Calculated properties

Ag2CuSbTe4 (space group I-42m), (100) surface, 15.5 Å film; HSE (remark: doubtful: it includes the strain energy of another functional's geometry); surface energy: 0.35 J/m2
Ca3O5Si (space group P63mc, no. 186), Cl-for-O substitution (site 3 of 3), 1 in every 20 substituted; DD-r2SCANH; calculated widest DOS gap near the Fermi level EF: 3.817 eV; calculated highest occupied to lowest unoccupied eigenvalue gap: 3.817 eV; total spin moment ms of the cell: 1 Bohr magnetons; largest single-site spin moment (m_max): 0.075 Bohr magnetons